Simulation summary

* LiRh [Pm-3m]: GGA-PBE total magnetic moment per atom 0.00 Bohr magnetons per atom